With r2SCAN, we obtain for Mo at the Σ3 (111) symmetric tilt boundary about [1-10] in bcc W (substitutional at W site, 5.75 solute atoms/nm²) a min. Mo-W interatomic distance, d_min of 2.69 Å, a net atomic charge of the Mo solute from Bader analysis of 0.18 e and a GB expansion along the plane normal, referenced to the clean GB of -0.03 Å.